Computed values

optPBE-vdW predicts that Y substituting for Ba in Ba2Ir3O9 (space group I23) (1 in 4) has a density of electronic states g(E) within roughly 0.4 eV on either side of the Fermi level of 0.698 states/eV per atom. r2SCAN gives a substitutional Cl impurity at the C site in Mo2GaC MAX phase (space group P6_3/mmc) (site fraction 1/8) a cell parameter a of 3.086 Å, a lattice parameter c of 13.25 Å, a ⟨d⟩ from the doped site to its 6 NNs of 2.505 Å and a change in cell volume per atom of 3.225 %. HSE12 predicts that La2Ir2Pt2P3 (space group I-4m2) has a density of electronic states g(E) within roughly 0.4 eV on either side of the Fermi level of 0.220 states/eV per atom. EAM (force field) predicts that TaNi6Cu5 (space group P2/m) has a Voigt–Reuss–Hill shear modulus of 74.09 GPa, an E_VRH of 192.8 GPa, a Poisson's ratio (Voigt–Reuss–Hill average) of 0.301, an isotropic aggregate VP of 5.061 km/s, a vt (polycrystal) of 2.702 km/s and a Debye characteristic temperature from elastic data of 396.9 K. HSE06 predicts that a substitutional W impurity at the Ta site in TaNbNi2Al4 (space group Cm) (site fraction 1/4) has an energy of substitution of 0.22 eV. HSE06 gives Sn4Hg2SeS2Te3 (space group Pm) an enthalpy of formation of -0.27 eV per atom. r2SCAN+rVV10 predicts that a neutral Co monovacancy (9-fold site) in NbCo2Te3 (space group P2_1/m) (24-site supercell) has an average outward breathing displacement of the defect's nearest neighbours of -0.047 Å and a largest atomic shift in the host crystal of 0.108 Å. HSE06 gives a neutral Hf-on-Al antisite (site 2 of 3) in HfRh6Al5 (space group C2/m) (36-site supercell) a density of electronic states g(E) within roughly 0.4 eV on either side of the Fermi level of 0.318 states/eV per atom. MACE-MPA-0 (machine-learned potential) gives LaIrSb (space group P-62m) a Voigt–Reuss–Hill shear modulus of 35.65 GPa, an E_VRH of 95.57 GPa, an elastic modulus C11 of 144.7 GPa, an elastic modulus C12 of 75.29 GPa, an elastic modulus C13 of 77.31 GPa and an elastic modulus C33 of 150.3 GPa. PBEsol+DMFT gives P substituting for C in FeAg3C6N6 (space group P-31m) (1 in 12) a largest long-lived d-shell local moment in the paramagnetic state of 0.895 Bohr magnetons and an instantaneous d-shell moment (maximum over sites) of 1.642 Bohr magnetons. HSE06 gives a substitutional Pd impurity at the Ag site (site 3 of 4) in Ag9ZnAl2 (space group P4/mmm) (site fraction 1/18) a density of electronic states g(E) within roughly 0.4 eV on either side of the Fermi level of 0.266 states/eV per atom. r2SCAN predicts that L12 PtNi3 has a cell parameter a of 3.623 Å. As measured, PtNi3 (Pm-3m) has a = 3.65 Å (L1_2).